Simulation summary

Formula, Symmetry, Functional, States at the Fermi level [per eV per atom]
NiPd14Au, "Amm2, No. 38", r²SCAN, 1.08